Simulation summary

Within r2SCAN, rhombohedral V3W5 (R-3m) is found to have a ρ of 14.97 g/cm3, an energy relative to competing phases of -2 meV atom⁻¹, a cohesive energy (E_coh) of 6.83 eV/atom and a DOS at EF of 0.50 per eV per atom.
Within r2SCAN, cubic FeCo7 (Im-3m) is found to have a ρ of 8.82 g/cm3, a cohesive energy (E_coh) of 4.75 eV/atom and a DOS at EF of 0.82 per eV per atom.